Calculations on Ba4O3I2 [Ibam] with r²SCAN yield a magnetic moment of 0.0 Bohr magnetons per atom.